DFT results

| Formula | Symmetry | Case | Method | Remark | Result |
|---|---|---|---|---|---|
| WC-type MoN | P-6m2 | - | DFT-PBE | - | electronic density of states near the Fermi level (within about 0.2 eV) 0.559 states/eV per atom; mean magnitude of the group velocity on the Fermi surface 6.131 10⁵ m/s |
| As1 Ga4 | P-43m | - | DFT (LDA) | - | electronic density of states near the Fermi level (within about 0.2 eV) 0.360 states/eV per atom |
| ordered Si2.5Ge1.5C | I-4m2 | (001) plane strained biaxially by +1% | GFN1-xTB (tight binding) | - | electronic density of states near the Fermi level (within about 0.2 eV) 0.064 states/eV per atom; strain energy 1.786 meV atom⁻¹; ⟨σ∥⟩ (tension positive) 1.780 GPa |
| Bi1 Se4 V1 | P-6m2 | - | DFT (LDA) | - | electronic density of states near the Fermi level (within about 0.2 eV) 0.696 states/eV per atom; spin polarization ratio near the Fermi energy -23.64 %; largest single-site spin moment (m_max) 0.707 μB |
| WHfO4 | Cmmm | - | TPSS | - | electronic density of states near the Fermi level (within about 0.2 eV) 0.751 states/eV per atom |
| PdNi3Ge4 | Pm | - | DFT (LDA) | - | electronic density of states near the Fermi level (within about 0.2 eV) 0.279 states/eV per atom |
| Co3 Fe1 Ni3 Pt1 | Pmm2 | - | DFT-PBE | - | electronic density of states near the Fermi level (within about 0.2 eV) 0.992 states/eV per atom; spin polarization ratio near the Fermi energy -66.42 %; largest single-site spin moment (m_max) 2.552 μB |
| B2 MgAg | - | - | DFT-PBEsol | - | electronic density of states near the Fermi level (within about 0.2 eV) 0.285 states/eV per atom; mean magnitude of the group velocity on the Fermi surface 12.87 10⁵ m/s |
| Co1 Mo2 S4 | C2/m | - | WC | - | electronic density of states near the Fermi level (within about 0.2 eV) 0.489 states/eV per atom |
| Mo1 Re1 S4 | Cm | (100) plane strained biaxially by -0.5% | PBE+D3(BJ) | - | electronic density of states near the Fermi level (within about 0.2 eV) 0.429 states/eV per atom; strain energy 0.579 meV atom⁻¹; ⟨σ∥⟩ (tension positive) -1.077 GPa |
| Hf2Li | I4/mmm | - | r²SCAN+SOC | - | electronic density of states near the Fermi level (within about 0.2 eV) 0.527 states/eV per atom; mean magnitude of the group velocity on the Fermi surface 3.808 10⁵ m/s |
| Al3 Ti1 | I4/mmm | keeping the ZrAl3 lattice | DFT (LDA) | - | electronic density of states near the Fermi level (within about 0.2 eV) 0.379 states/eV per atom |
| Mo1 Si6 Ta1 V1 | P2 | (001) plane strained biaxially by +1.2% | AM05 | - | electronic density of states near the Fermi level (within about 0.2 eV) 0.432 states/eV per atom |
| Mo1 Ni2 Sn1 | Fm-3m | (001) plane strained biaxially by +1.5% | DFT (LDA) | - | electronic density of states near the Fermi level (within about 0.2 eV) 1.340 states/eV per atom; mean magnitude of the group velocity on the Fermi surface 2.236 10⁵ m/s; spin polarization ratio near the Fermi energy 13.48 %; largest single-site spin moment (m_max) 0.297 μB |
| Nb1 O4 Ti1 | Cmmm | - | DFT (LDA) | - | electronic density of states near the Fermi level (within about 0.2 eV) 0.562 states/eV per atom |
| Al1 As4 B3 | Imm2 | - | PBE+D3(BJ) | doubtful | electronic density of states near the Fermi level (within about 0.2 eV) 0.064 states/eV per atom |